DFT results

TiNb3Ru4 [#65], -1% uniaxial deformation along [100] / GGA-PBE / lattice constant a: 6.612 Å / lattice constant b: 12.20 Å / lattice constant c: 3.081 Å / density: 9.769 g/cm³ / mean distance to the nearest neighbour: 2.680 Å / shortest distance from Nb to its first shell of neighbours: 2.739 Å
Th2AsN2 [#139], under 2 GPa / r²SCAN / lattice constant a: 3.973 Å / lattice constant c: 13.01 Å / density: 9.168 g/cm³ / mean distance to the nearest neighbour: 2.550 Å
Cs2LiLuCl6 [R-3m] / r²SCAN / lattice constant a: 7.391 Å / lattice constant c: 36.54 Å / density: 3.806 g/cm³ / mean distance to the nearest neighbour: 2.770 Å
GST-124 (GeSb2Te4) [#119], under 1.5 GPa / GGA-PBEsol / lattice constant a: 5.964 Å / lattice constant c: 11.73 Å / density: 6.578 g/cm³ / mean distance to the nearest neighbour: 2.936 Å / shortest distance from Sb to its first shell of neighbours: 2.982 Å / longest distance from Sb to its first shell of neighbours: 3.040 Å [lab value: GeSb2Te4 (stable, layered, R-3m) at ambient pressure: density = 6.467 g/cm³ (calculated from lattice parameters)]
Ge2Ga2Te5 [#164], (0001) biaxial strain, ε = +1.6% / rev-vdW-DF2 / lattice constant a: 4.197 Å / lattice constant c: 16.18 Å / density: 6.207 g/cm³ / mean distance to the nearest neighbour: 2.862 Å / shortest distance from Ge to its first shell of neighbours: 2.920 Å / longest distance from Ge to its first shell of neighbours: 2.987 Å
MoAl3 [#139], -0.8% uniaxial deformation along [110] / GGA-PBEsol / lattice constant a: 3.760 Å / lattice constant c: 8.339 Å / density: 4.982 g/cm³ / mean distance to the nearest neighbour: 2.648 Å / shortest distance from Mo to its first shell of neighbours: 2.648 Å / longest distance from Mo to its first shell of neighbours: 2.807 Å
Ba8NBi4F [#12] / LDA / lattice constant a: 18.92 Å / lattice constant b: 5.281 Å / lattice constant c: 10.51 Å / density: 6.474 g/cm³ / mean distance to the nearest neighbour: 2.988 Å / β of the conventional cell: 106.1 °
zinc-blende boron nitride, under 3 GPa / r²SCAN / lattice constant a: 3.601 Å / density: 3.531 g/cm³ / mean distance to the nearest neighbour: 1.559 Å / shortest distance from B to its first shell of neighbours: 1.559 Å / longest distance from B to its first shell of neighbours: 1.559 Å / change in volume: -0.752 % [lab value: BN (cubic, F-43m) at ambient pressure: density = 3.5 g/cm³ (approximate); BN (zinc blende, F-43m): a = 3.615 Å (high-pressure form)]
ZrTiO4 [C2/m] / GGA-PBEsol / lattice constant a: 12.71 Å / lattice constant b: 3.867 Å / lattice constant c: 6.769 Å / density: 4.239 g/cm³ / mean distance to the nearest neighbour: 1.910 Å / β of the conventional cell: 107.0 ° [lab value: ZrTiO4 (orthorhombic, Pbcn): density = 5.15 g/cm³ (theoretical density from unit cell)]
gahnite (zinc aluminate) / GGA-PBEsol / lattice constant a: 8.098 Å / density: 4.587 g/cm³ / mean distance to the nearest neighbour: 1.922 Å [lab value: a = 8.085 Å (gahnite, spinel, 299 K, X-ray diffraction), density = 4.61 g/cm³ (spinel, X-ray density)]
HgZn7Te8 [#6], (010) biaxial strain, ε = +1.5% / r²SCAN / lattice constant a: 7.668 Å / lattice constant b: 4.317 Å / lattice constant c: 14.69 Å / density: 5.822 g/cm³ / mean distance to the nearest neighbour: 2.672 Å / shortest distance from Zn to its first shell of neighbours: 2.640 Å
MnFe2PdNi2 [#8], (001) biaxial strain, ε = -1.2% / GGA-PBEsol / lattice constant a: 7.937 Å / lattice constant b: 3.595 Å / lattice constant c: 5.162 Å / density: 9.209 g/cm³ / mean distance to the nearest neighbour: 2.469 Å / shortest distance from Pd to its first shell of neighbours: 2.549 Å